bixbyite In2O3 [Ia-3], interstitial O next to interstitial O, charge +1, spin 1/2, about C1 symmetry, nucleus: In with 6 O at 2.13 to 2.24 Å, 4.89 Å from the atom with the most spin / HSE06 (remark: the isotropic part lacks core polarization) / ¹¹⁵In isotropic hyperfine constant -3.85 MHz / axial hyperfine parameter b for indium-115 (with A∥ = a + 2b) 0.51 MHz
ZnGaInO4 [P2/m], pair made of F at an interstitial site and F at an interstitial site (F_{i}–F_{i}), Ga and Zn ordered in rows, charge -1, spin 1/2, about Cs symmetry, nucleus: In with 6 O at 2.15 to 2.24 Å, 4.58 Å from the atom with the most spin, mean of 2 alike / r2SCAN on HSE06 geometries (remark: this charge is never the stable one; the isotropic part lacks core polarization) / ¹¹⁵In isotropic hyperfine constant -15.5 MHz / axial hyperfine parameter b for indium-115 (with A∥ = a + 2b) 1.95 MHz